Computed values

OZn, N_i, charge +2, spin 1/2, about Cs symmetry, nucleus: Zn with 3 O at 1.92 to 1.93 Å, 2.92 Å from the atom with the most spin, mean of 2 alike by DD-PBE0 on HSE06 geometries (remark: this charge is never the stable one; the isotropic part lacks core polarization) → isotropic hyperfine coupling constant of ⁶⁷Zn 4.13 MHz, b(⁶⁷Zn) (hyperfine convention A∥ = a + 2b) 0.58 MHz